DFT results

| formula | space group | system | method | remark | result |
|---|---|---|---|---|---|
| rutile TiO2 with 1 Al for Ti and 1 F for O in 8 formula units | - | lowest arrangement found, (110) film clamped to the lattice of MoO2, space group P1, the ideal rutile cell's axes a ≤ b | DFT-LDA | not checked against measurements | length of lattice vector a 4.700 angstrom; b 4.704 angstrom; lattice constant c 2.758 angstrom; cell volume divided by the number of formula units 30.47 Å3; maximum absolute deviation of the lattice angles α, β, γ from 90° 2.0 degrees |
| gas-phase dissociative electron attachment e⁻ + i-C3F7 → C3F6 + F⁻ | - | parent molecule: heptafluoroisopropyl radical | ωB97M-V//ωB97X-D3(BJ) | not checked against measurements | reaction threshold energy from thermochemistry at 0 K -0.50 eV |
| hydrogenated a-SiCN containing 39 atom % H (Si₃₆N₂₂C₂₈H₅₄ supercell) | - | one Ne atom, transition state with closest guest–host pair Ne···H at 2.28 Å, in one cell's bottleneck centred 2.17 Å from the nearest atom of the glass without the guest | r2SCAN+rVV10 | the glass is a bond-switching model | Bader charge on Ne -0.03 e; max. glass-atom displacement 0.19 angstrom; strain energy E_strain of the host glass 0.02 eV |
| Al_Co defect 3.8 Å beneath the Si-terminated (111) surface of CoSi₂ | - | - | rev-vdW-DF2 | this method missed its lab check on pure metals; the thin clean slab is slightly more stable with its upper planes slid | reaction energy for substituting Al for Co, consuming solid Al and forming ferromagnetic solid Co 2.41 eV |
| amorphous SiO₂ with 4.1×10¹⁴ OH/cm² | - | reaction O-H* + Hf(MeCp)2Me(OMe) → O-Hf(MeCp)2Me* + MeOH (Hf(MeCp)2Me(OMe) = methoxo(methyl)bis(methylcyclopentadienyl)hafnium) at a full inhibitor layer of butylphosphonic acid (bound by BuPO3H2 + OH* → PC4H10O3* + H2O; 3.4 per nm²), surface cell area 1.45 nm² | rev-vdW-DF2//r2SCAN+rVV10 | not checked against measurements; a spectator ligand has slipped on or left its metal; one patch of a glass that a learned potential made; the slab has a lower form | ΔE_rxn (separated reactants → adsorbed products) 2.58 eV |
| low-density a-InGaZnO₄ (ρ = 5.24 g/cm³) | - | H atom (of a hydroxyl; nearest O at 0.967 and 2.33 Å; its O has Zn at 1.96 Å (which has 4 O), Zn at 2.01 Å (4 O)) at interstitial H (charge -1; as a hydroxyl; nearest metals Zn at 2.4 Å, Zn at 2.4 Å, Ga at 2.7 Å, In at 3.0 Å and Zn at 3.4 Å) | HSE06 on r2SCAN geometries | such values missed their lab check, which had only other elements; a learned potential made the glass; metals trap two of the electrons, and in HSE06 such forms are almost never as stable as charge +1; includes a lasting rearrangement of the glass | C_Q(²H) 0.302 MHz; quadrupole asymmetry parameter η 0.03 |
| the aqueous conversion of [Cu(CHO2)(H2O)5]⁺ (octahedral, doublet, ligand bound by 1 carboxyl O) to [Cu(CHO2)(H2O)4]⁺ (square pyramidal, doublet, ligand bound by 1 carboxyl O) | - | balanced by liquid water; ligand, in any protonation state: formate | r2SCAN-D4/SMD//B3LYP-D4 with no outer waters | not checked against measurements | standard Gibbs energy change (ΔG°, 25 °C) -0.7 kJ/mol |
| amorphous In-Ga-Zn oxide (In:Ga:Zn = 5:1:3) | - | O atom (bonded to 3 In and 1 Zn; 3.49 Å from the defect) at an O vacancy (charge +2; the missing O was bonded to 2 In and 1 Zn; nearest metals Zn at 2.2 Å, In at 2.3 Å, In at 2.7 Å, Zn at 3.2 Å and In at 3.3 Å) | HSE06 on r2SCAN geometries | such values missed their lab check; a learned potential made the glass | ¹⁷O quadrupolar coupling constant C_Q -1.25 MHz |
| 4H-SiC(0001) surface with one OH on every topmost Si atom, after substitution of F for 1.0 OH per nm² | - | 0.98 nm² supercell | r2SCAN+rVV10 | from a provisional projection; on the hexagonally stacked one of this polytype's two terraces; the starting surface has a lower form | average Si-C back-bond ICOHP before surface modification (bonds that stay intact, surface Si that receives 1 added F) -7.24 eV; ICOHP_avg,after of retained Si–C back bonds for surface Si coordinated by 1 added F -7.42 eV |
| Br loss from MoCl₃Br⁺ to give MoCl₃⁺ in the gas phase | - | - | ωB97M-V//ωB97X-D3(BJ) | not checked against measurements | D(0 K) 2.85 eV |
| monoclinic HfO2 | P21/c | interstitial O, net spin 0 μB at charge +2 and 1 μB at charge +1 | r2SCAN meta-GGA | one charge would lose its carrier to a band; the host also self-traps holes; such energies were too low in their lab check | Franck-Condon photoionization energy for hole release from charge +2 3.34 eV |
| F(O) substitutional point defect at the 180° domain wall with (100) wall plane in FE orthorhombic Pca2_1 HfO₂ | - | with the tetragonal pattern reversed and the polar layers in register, charge +1, defect at (0.25, 0.75, 0.25) of the non-polar parent's cell, 3-fold O site, one defect per 51 Å² of wall, wall moving with oxygen crossing the cation plane | r2SCAN+rVV10 | not checked against measurements; the wall slides freely from some places; uncorrected for its images' field, which can attract the wall | overall migration barrier of the domain wall past the defect in the easier direction 0.407 eV; overall activation energy for the domain wall to cross the defect, harder direction 0.409 eV |
| NiSi₂ (nickel disilicide) | - | (113) surface plane, fluorite structure, unreconstructed, terrace ending in a whole Si-Ni-Si layer, vicinal to (111), lowest-energy edge termination in PBEsol at midway chemical potentials, whose least coordinated atom is Si with 5 neighbours, stoichiometric | LDA on rescaled PBEsol geometries | not checked against measurements | electron work function 5.13 eV |
| amorphous InGaZnO_x (In/Ga/Zn molar ratio 1/4/1) | - | H atom (neighbours Ga at 1.65 Å (which has 3 O), Ga at 1.88 Å (3 O); nearest O at 2.63 and 2.76 Å) at an O vacancy holding one H (charge 0; as H on metal; the missing O was bonded to 2 Ga and 1 Zn; nearest metals Ga at 1.7 Å, Ga at 2.0 Å, Zn at 2.2 Å, Ga at 3.3 Å and Ga at 3.3 Å) | LAK on r2SCAN geometries | a learned potential made the glass; it may ionize in a larger cell; this form is never the stable one in HSE06 | s-channel spin population in the atom's projector augmented-wave sphere 0.019 electrons |
| bare anatase TiO2(101) | - | etch step (*F)(*O)TiF3 → the surface without it + TiF4(g) (TiF4 leaving; once the site has reacted with 4 HF), 1.16 nm² cell | HSE06-D3(BJ)//r2SCAN+rVV10 | not checked against measurements | net reaction energy after product desorption 1.57 eV |
| tetragonal (P42/nmc) HfO2 with Ce on 6.25% of the cation sites, with the dopants filling adjacent cation planes in turn, normal to the polar phase's c axis | - | stress-free, Hf30Ce2O64 cell | r2SCAN+rVV10 | - | cell volume divided by the number of cation sites 33.40 Å3 |